Relaxed structures from a DFT study of an adatom of Zr on free-standing monolayer h-BN

They can include metastable forms and reference structures, such as a clean host or a free molecule. Learned potentials proposed many of the starting structures, and made any amorphous part.

A slab (B81N81Zr, charge -1, net moment 1 μB), relaxed in rev-vdW-DF2:
163
Lattice="22.5838 0 0 -11.2919 19.5581 0 0 0 16" pbc="T T F"
N -1.255 3.644 6.917
B -0.001 4.352 6.94
N -2.511 5.804 6.929
N 0.001 5.804 6.918
B -3.764 6.521 6.944
B -1.255 6.522 6.913
B 1.254 6.521 6.928
N -3.765 7.972 6.924
N -1.255 7.973 6.9
N 1.255 7.972 6.914
N 3.764 7.969 6.948
B -5.019 8.693 6.934
B -2.51 8.693 6.906
B 0 8.693 6.902
B 2.509 8.693 6.928
N -5.018 10.142 6.92
N -2.509 10.143 6.897
N 0 10.143 6.897
N 2.509 10.142 6.922
B -6.273 10.865 6.933
B -3.764 10.865 6.905
B -1.255 10.866 6.895
B 1.254 10.865 6.909
B 3.763 10.865 6.941
N -6.271 12.313 6.928
N -3.763 12.314 6.902
N -1.255 12.314 6.896
N 1.253 12.314 6.913
N 3.762 12.313 6.946
B -7.527 13.038 6.948
B -5.018 13.038 6.916
B -2.509 13.038 6.902
B 0 13.038 6.908
B 2.508 13.038 6.935
N -5.015 14.485 6.922
N -2.508 14.486 6.911
N -0.001 14.486 6.92
N 2.505 14.485 6.948
B -6.271 15.21 6.944
B -3.763 15.211 6.923
B -1.255 15.211 6.923
B 1.253 15.211 6.943
N -3.76 16.658 6.939
N -1.255 16.659 6.942
B -2.509 17.384 6.95
B 7.528 -0.002 6.982
B 10.037 -0.001 6.987
B 12.546 -0.002 7.01
N 5.02 1.447 7.017
N 7.529 1.448 6.999
N 10.037 1.448 7.004
N 12.545 1.448 7.027
B -1.256 2.191 6.964
B 3.757 2.168 7.037
B 6.27 2.171 7.009
B 8.782 2.172 7.005
B 11.293 2.172 7.019
B 13.805 2.171 7.046
N 1.255 3.627 6.98
N 3.764 3.622 7.013
N 6.273 3.621 7.01
N 8.783 3.621 7.012
N 11.292 3.621 7.024
N 13.801 3.622 7.043
N 18.819 3.627 7.009
B 2.505 4.344 6.983
B 5.014 4.343 7.004
B 7.526 4.345 7.009
B 10.037 4.345 7.017
B 12.549 4.345 7.03
B 15.06 4.343 7.038
B 17.569 4.344 7.015
B -2.509 4.352 6.954
N 2.51 5.798 6.952
N 5.019 5.795 6.985
N 7.528 5.795 7.003
N 10.037 5.795 7.014
N 12.547 5.795 7.019
N 15.056 5.795 7.011
N 17.564 5.798 6.978
B 3.762 6.518 6.962
B 6.271 6.518 6.989
B 8.782 6.519 7.006
B 11.293 6.519 7.012
B 13.803 6.518 7.007
B 16.312 6.518 6.984
N 6.273 7.968 6.98
N 8.782 7.968 6.999
N 11.292 7.968 7.002
N 13.801 7.968 6.988
N 16.31 7.969 6.96
B 5.018 8.692 6.962
B 7.527 8.693 6.989
B 10.037 8.694 7
B 12.547 8.693 6.992
B 15.057 8.692 6.967
N 5.018 10.141 6.958
N 7.528 10.141 6.987
N 10.037 10.142 6.997
N 12.547 10.141 6.983
N 15.056 10.141 6.953
B 6.273 10.867 6.976
B 8.782 10.869 6.997
B 11.292 10.869 6.993
B 13.801 10.867 6.967
N 6.272 12.313 6.982
N 8.782 12.315 7.006
N 11.292 12.315 6.998
N 13.803 12.313 6.965
B 5.017 13.038 6.971
B 7.527 13.043 7.004
B 10.037 13.045 7.013
B 12.547 13.043 6.988
N -7.523 14.483 6.953
N 5.013 14.483 6.985
N 7.525 14.486 7.023
N 10.037 14.488 7.034
N 12.549 14.486 7.001
B -8.779 15.211 6.984
B 3.761 15.21 6.977
B 6.269 15.211 7.015
B 11.293 15.22 7.037
N -8.771 16.652 6.997
N -6.265 16.656 6.958
N 1.251 16.658 6.964
N 3.756 16.656 6.998
N 6.261 16.652 7.035
B -7.523 17.382 6.989
B -5.016 17.383 6.957
B -0.001 17.384 6.963
B 2.507 17.383 6.993
B 5.014 17.382 7.032
N -7.515 18.828 7.007
N -5.013 18.831 6.977
N -2.508 18.832 6.971
N -0.002 18.832 6.986
N 2.503 18.831 7.016
B -6.272 19.555 7.001
B 3.762 19.555 7.047
N 2.511 1.448 7.071
N 15.054 1.447 7.063
N 17.564 1.448 7.116
N -0.005 1.458 7.063
N 20.08 1.458 7.082
B 1.251 2.175 7.068
B 16.318 2.168 7.082
B 18.824 2.175 7.101
N 16.31 3.622 7.054
B 8.781 15.22 7.051
N 8.778 16.659 7.085
N 11.297 16.659 7.069
B -10.026 17.387 7.053
B 7.516 17.387 7.085
B 10.037 17.391 7.098
N -10.005 18.815 7.101
N 5.006 18.828 7.055
N 7.495 18.815 7.137
N 10.037 18.832 7.098
B -8.78 19.547 7.059
B 6.27 19.547 7.104
B -11.272 19.536 7.276
B 8.764 19.536 7.298
Zr 21.344 0.8 9.105

A slab (B81N81Zr, charge -2), relaxed in r2SCAN+rVV10:
163
Lattice="22.4948 0 0 -11.2474 19.4811 0 0 0 16" pbc="T T F"
N -3.749 7.937 6.737
N -1.25 7.939 6.72
N 1.25 7.94 6.71
N 3.749 7.939 6.713
N 6.248 7.937 6.726
N 8.747 7.937 6.741
B -4.997 8.658 6.738
B -2.498 8.658 6.718
B 0.001 8.658 6.701
B 2.499 8.658 6.698
B 4.997 8.658 6.709
B 7.496 8.658 6.729
B 9.996 8.66 6.748
N -4.998 10.101 6.728
N -2.499 10.102 6.699
N 0 10.102 6.679
N 2.499 10.102 6.677
N 4.998 10.102 6.692
N 7.497 10.101 6.721
B -6.247 10.825 6.749
B -3.748 10.823 6.714
B -1.249 10.823 6.685
B 1.25 10.823 6.673
B 3.748 10.823 6.681
B 6.247 10.823 6.708
B 8.747 10.825 6.744
N -3.747 12.265 6.718
N -1.248 12.265 6.684
N 1.25 12.266 6.671
N 3.748 12.265 6.682
N 6.246 12.265 6.715
B -2.498 12.987 6.706
B 0.001 12.987 6.68
B 2.499 12.987 6.68
B 4.997 12.987 6.705
N -2.496 14.428 6.722
N 0.001 14.429 6.693
N 2.498 14.429 6.693
N 4.996 14.428 6.723
B -1.249 15.151 6.716
B 1.25 15.151 6.701
B 3.748 15.151 6.718
N -1.247 16.593 6.738
N 1.25 16.594 6.721
N 3.746 16.593 6.742
B 0 17.315 6.738
B 2.499 17.315 6.741
N 9.998 1.442 6.796
N 12.497 1.442 6.776
N 14.996 1.442 6.803
B 8.743 2.161 6.826
B 11.246 2.162 6.784
B 13.748 2.162 6.788
B 16.252 2.161 6.836
N 8.748 3.607 6.811
N 11.247 3.607 6.781
N 13.747 3.607 6.786
N 16.246 3.607 6.822
B 4.993 4.326 6.848
B 7.492 4.325 6.817
B 9.995 4.327 6.786
B 12.497 4.327 6.778
B 15 4.327 6.794
B 17.502 4.325 6.829
N -2.499 5.775 6.793
N 0 5.778 6.786
N 2.5 5.778 6.781
N 4.999 5.774 6.782
N 7.497 5.772 6.776
N 9.997 5.772 6.768
N 12.497 5.772 6.767
N 14.997 5.772 6.776
N 17.497 5.772 6.789
B -3.746 6.492 6.773
B -1.248 6.493 6.766
B 1.25 6.494 6.758
B 3.747 6.493 6.758
B 6.245 6.492 6.761
B 8.745 6.492 6.761
B 11.246 6.493 6.762
B 13.748 6.493 6.766
B 16.249 6.492 6.771
N 11.247 7.937 6.753
N 13.747 7.937 6.757
N 16.247 7.937 6.751
B 12.497 8.66 6.759
B 14.998 8.66 6.754
N 9.997 10.101 6.752
N 12.497 10.102 6.768
N 14.997 10.101 6.757
B 11.247 10.828 6.774
B 13.747 10.828 6.776
N -6.246 12.265 6.765
N 8.746 12.265 6.762
N 11.247 12.266 6.804
N 13.748 12.266 6.805
B -7.497 12.992 6.808
B -4.997 12.989 6.752
B 7.497 12.989 6.751
B 9.996 12.992 6.808
B 12.497 12.996 6.837
N -4.994 14.427 6.775
N 7.493 14.427 6.777
B -6.246 15.154 6.835
B -3.747 15.152 6.763
B 6.247 15.152 6.766
B 8.745 15.154 6.837
N -3.742 16.592 6.793
N 6.242 16.592 6.8
B -2.499 17.315 6.778
B 4.998 17.315 6.784
N -2.496 18.758 6.802
N 0.001 18.758 6.758
N 2.498 18.758 6.762
N 4.995 18.758 6.811
B -1.251 19.479 6.786
B 1.25 19.479 6.765
B 3.75 19.479 6.792
N 7.5 1.442 6.869
N 17.495 1.442 6.881
B 6.238 2.158 6.916
B 18.756 2.158 6.928
N -1.25 3.615 6.903
N 1.25 3.62 6.895
N 3.75 3.615 6.895
N 6.248 3.608 6.863
N 18.746 3.608 6.876
B -2.493 4.326 6.859
B 0.002 4.329 6.862
B 2.497 4.329 6.858
N -7.493 14.427 6.851
N 9.992 14.427 6.852
N 12.497 14.429 6.894
B -8.744 15.16 6.915
B 11.243 15.16 6.916
N -6.237 16.589 6.875
N 8.737 16.589 6.88
B -4.996 17.316 6.859
B 7.496 17.316 6.866
N -4.99 18.756 6.897
N 7.49 18.756 6.907
B -3.752 19.478 6.858
B 6.251 19.478 6.868
N 5.002 1.444 7.005
N 19.992 1.444 7.015
B -1.235 2.162 7.016
B 1.25 2.17 7.038
B 3.734 2.162 7.008
N -8.735 16.587 6.986
N 11.234 16.587 6.988
B -7.487 17.322 6.984
B 9.987 17.322 6.988
N -9.998 18.754 7.011
B -6.253 19.472 7.005
B 8.753 19.471 7.013
N -0.001 1.467 7.114
N 2.501 1.467 7.111
B -9.998 17.319 7.062
N -7.474 18.746 7.092
N 9.974 18.746 7.097
B -11.245 19.474 7.339
B -8.75 19.474 7.338
Zr -9.995 18.808 9.329

A slab (B81N81Zr, charge -2), relaxed in rev-vdW-DF2:
163
Lattice="22.5838 0 0 -11.2919 19.5581 0 0 0 16" pbc="T T F"
N -1.254 7.971 6.738
N 1.255 7.972 6.729
N 3.764 7.971 6.738
B -2.508 8.693 6.736
B 0.001 8.693 6.719
B 2.509 8.693 6.719
B 5.017 8.693 6.735
N -5.017 10.141 6.75
N -2.508 10.142 6.717
N 0 10.143 6.697
N 2.509 10.143 6.697
N 5.018 10.142 6.717
N 7.527 10.141 6.749
B -3.763 10.866 6.733
B -1.254 10.866 6.702
B 1.255 10.866 6.691
B 3.763 10.866 6.702
B 6.272 10.866 6.732
N -3.761 12.313 6.735
N -1.253 12.314 6.698
N 1.255 12.315 6.685
N 3.763 12.314 6.698
N 6.271 12.313 6.735
B -2.508 13.039 6.721
B 0 13.039 6.693
B 2.509 13.039 6.693
B 5.017 13.039 6.721
N -2.506 14.486 6.734
N 0.001 14.487 6.704
N 2.508 14.487 6.703
N 5.015 14.486 6.734
B -1.254 15.211 6.727
B 1.255 15.211 6.711
B 3.763 15.211 6.727
N -1.252 16.659 6.748
N 1.255 16.66 6.73
N 3.761 16.659 6.748
B 0 17.384 6.748
B 2.509 17.384 6.748
B 10.036 -0.002 6.799
B 12.547 -0.001 6.776
B 15.057 -0.002 6.799
N 10.038 1.448 6.812
N 12.547 1.448 6.79
N 15.055 1.448 6.812
B 8.777 2.17 6.844
B 11.29 2.171 6.801
B 13.803 2.171 6.801
B 16.316 2.17 6.844
N 8.782 3.622 6.833
N 11.292 3.622 6.803
N 13.801 3.622 6.803
N 16.311 3.622 6.833
B 7.522 4.343 6.84
B 10.034 4.344 6.81
B 12.547 4.345 6.799
B 15.059 4.344 6.811
B 17.571 4.343 6.84
N -2.509 5.798 6.806
N 0 5.802 6.8
N 2.509 5.802 6.8
N 5.018 5.798 6.805
N 7.527 5.796 6.803
N 10.037 5.795 6.796
N 12.547 5.795 6.793
N 15.056 5.795 6.797
N 17.566 5.796 6.804
B -3.761 6.518 6.788
B -1.253 6.52 6.781
B 1.255 6.52 6.775
B 3.762 6.52 6.781
B 6.27 6.518 6.788
B 8.78 6.519 6.79
B 11.291 6.52 6.79
B 13.802 6.52 6.79
B 16.314 6.519 6.791
N -3.763 7.969 6.756
N 6.273 7.969 6.756
N 8.782 7.969 6.773
N 11.292 7.969 6.784
N 13.801 7.969 6.785
N 16.311 7.969 6.773
B -5.017 8.693 6.759
B 7.526 8.693 6.758
B 10.036 8.694 6.78
B 12.547 8.695 6.789
B 15.057 8.694 6.78
N 10.036 10.142 6.783
N 12.547 10.142 6.798
N 15.057 10.142 6.783
B -6.272 10.868 6.772
B 8.781 10.868 6.772
B 11.292 10.871 6.803
B 13.802 10.871 6.803
N -6.271 12.313 6.785
N 8.78 12.313 6.785
N 11.291 12.315 6.83
N 13.802 12.315 6.83
B -7.527 13.044 6.829
B -5.017 13.04 6.769
B 7.526 13.04 6.769
B 10.036 13.044 6.829
N -5.013 14.485 6.79
N 7.522 14.485 6.789
B -6.27 15.214 6.848
B -3.762 15.212 6.775
B 6.271 15.212 6.774
B 8.78 15.214 6.847
N -3.757 16.657 6.804
N 6.266 16.657 6.804
B -2.508 17.384 6.789
B 5.018 17.384 6.789
N -2.506 18.832 6.814
N 0.001 18.833 6.77
N 2.508 18.833 6.77
N 5.015 18.832 6.814
N 7.529 1.448 6.884
N 17.564 1.448 6.884
B 6.262 2.167 6.929
B 18.831 2.167 6.93
N -1.255 3.63 6.907
N 1.255 3.635 6.9
N 3.764 3.63 6.906
N 6.273 3.623 6.882
N 18.82 3.623 6.882
B -2.503 4.344 6.866
B 0.002 4.347 6.869
B 2.507 4.347 6.869
B 5.012 4.344 6.866
B 12.547 13.049 6.862
N -7.522 14.484 6.867
N 10.031 14.484 6.867
N 12.547 14.486 6.915
B -8.779 15.221 6.929
B 11.288 15.221 6.929
N -6.261 16.655 6.883
N 8.771 16.655 6.883
B -5.016 17.384 6.866
B 7.525 17.384 6.866
N -5.01 18.83 6.904
N 7.519 18.83 6.904
B -3.767 19.555 6.868
B 6.276 19.555 6.869
N 5.022 1.45 7.01
N 20.071 1.45 7.01
B -1.239 2.171 7.011
B 1.255 2.178 7.032
B 3.749 2.171 7.011
N -8.769 16.653 6.995
N 11.278 16.653 6.995
B -7.518 17.39 6.985
B 10.027 17.39 6.985
N -10.037 18.831 7
B -6.279 19.548 7.005
B 8.788 19.548 7.006
N -0.001 1.473 7.106
N 2.51 1.473 7.105
B -10.037 17.389 7.08
N -7.505 18.821 7.088
N 10.014 18.821 7.088
B -11.288 19.551 7.323
B -8.786 19.551 7.323
Zr -10.037 18.882 9.315
